Simulation summary

crystal  symmetry  functional  remark  result
Cd3InScO6  R3m  r2SCAN  doubtful: it includes the strain energy of another functional's geometry  formation energy -1.87 eV per atom
W2Ta3  Fmmm  r2SCAN  -  longest distance from W to its first shell of neighbours 3.235 Å